DFT results

compound & symmetry & system & functional & remark & work function [eV] \\
\hline
Cr3Co & - & (001) film, about 8 Å thick ({110} on the underlying cubic axes), with Ni for the outermost Co & r2SCAN & doubtful & 4.7 \\
orthorhombic In3AsS2 & Immm & (001) slab, 11.9 Å film & PBEsol & - & 4.4 \\
HfZr3Nb & P-1 & (010) surface, 21.0 Å film & r2SCAN & - & 3.7 \\
Ni3Ge & I4/mmm & (100) surface, 3.6 Å film & rev-vdW-DF2 & - & 5.0 \\
orthorhombic NiRu4 & Immm & (010) slab, 3.7 Å film & LDA & - & 4.8 \\
tetragonal ZnZrSc4 & P4/mmm & (110) slab, 6.8 Å film & PBEsol & - & 3.3 \\
triclinic AgSb2F12 & P-1 & two-dimensional structure, 2 layers & rVV10 & - & 9.7 \\
tetragonal Co2Ti2Y & I4/mmm & (100) slab, 16.4 Å film & HSE06 & - & 3.6 \\
Pd4Sc3Mg2 & - & film with its surfaces parallel to the (0001) planes, about 9 Å thick (on the ordered crystal's own axes), with Hf for the outermost Sc & HSE06 & - & 3.0 \\
hexagonal AlNiPdHf & P63mc & (11-20) slab, 10.4 Å film & GAM & - & 4.2 \\
YbPb3 & - & (111) film, about 8 Å thick, with Sn for the outermost Pb & HSE06 & - & 3.7 \\
rhombohedral NiFe2Mn & R-3m & (11-20) slab, 6.1 Å film & r2SCAN & doubtful & 3.9 \\